Compound & Space group & Theory & Result \\
\hline
orthorhombic Mn$_{4}$Si & Immm, no. 71 & r2SCAN & mean atomic volume 13.3 Å³ per atom \\
tetragonal W$_{11}$B$_{4}$P$_{4}$ & P$\bar{4}$m2, no. 115 & r2SCAN & net magnetization 0.00 μ_B/atom \\